## monoclinic Li₂CePuS₄ [P2/m]
r²SCAN shifted to the HSE06 gap results
refractive index at 589 nm (perpendicular to the bc plane): 2.52
refractive index at 589 nm (along c): 2.99
refractive index at 589 nm (along b): 3.58